Calculated properties

We ran LAK on r2SCAN geometries on an O atom (bonded to 2 Ga and 1 Zn; 3.14 Å from the defect) at interstitial H (charge +1; as a hydroxyl; nearest metals Zn at 2.5 Å, Ga at 2.5 Å, Ga at 2.5 Å, Ga at 2.6 Å and Zn at 2.8 Å) in amorphous gallium-zinc oxide (1:1 Ga:Zn) (remark: such values missed their lab check; a learned potential made the glass; includes a lasting rearrangement of the glass) and found that its ¹⁷O NMR quadrupolar coupling parameter C_Q is 4.77 MHz.